crystal & system & method & remark & result \\
\hline
NH$_{2}$O⁻-induced Si–Si bond breaking in water at a SiH-Si vertex of the H-passivated Si10 cage mimicking Si(111) & extra explicit waters: 3, etchant: 1 M, mechanism: associative & LC-ωPBE-D3(BJ)/SMD//B3LYP-D4 & this method missed its lab check & Gibbs energy barrier at 25 °C (largest rise from the reactants or any minimum reached first) 89.1 kJ/mol; log10 of the Eyring rate per bond in s⁻¹ (25 °C, 1 mol/L of etchant) -2.8 \\
water-phase oxidation of Si-Si in the silicon model cluster Si(SiH$_{3}$)$_{2}$F-SiH$_{3}$ by H$_{2}$O$_{2}$ with the F⁻ anion & stepwise oxidation mechanism, with 3 additional explicit waters, etchant as a preformed complex at 1 M & ωB97M-V/C-PCM//B3LYP-D4 & this method missed its lab check & Gibbs energy barrier at 25 °C (largest rise from the reactants or any minimum reached first) 49.0 kJ/mol; log10 of the Eyring rate per bond in s⁻¹ (25 °C, 1 mol/L of preassociated etchant) 4.2 \\
HF-induced Si–Si bond scission in the silicon model cluster Si(OH)$_{3}$–SiH$_{2}$F in the aqueous phase & 3 additional explicit waters, etchant concentration 1 mol/L, associative mechanism, alternative to the lowest-energy path located & ωB97M-V/C-PCM//B3LYP-D4 & this method missed its lab check & Gibbs energy barrier at 25 °C (largest rise from the reactants or any minimum reached first) 81.7 kJ/mol \\
F⁻-induced Si–Si bond scission in the silicon model cluster SiH(SiH$_{3}$)$_{2}$–SiH$_{3}$ in water & no extra explicit H2O, [etchant] = 1 M, associative mechanism & LC-ωPBE-D3(BJ)/SMD//B3LYP-D4 & this method missed its lab check; rough, as its top isn't a saddle; with so few waters the barrier may be far off & Gibbs energy barrier at 25 °C (largest rise from the reactants or any minimum reached first) 77.5 kJ/mol; log10 of the Eyring rate per bond in s⁻¹ (25 °C, 1 mol/L of etchant) -0.8 \\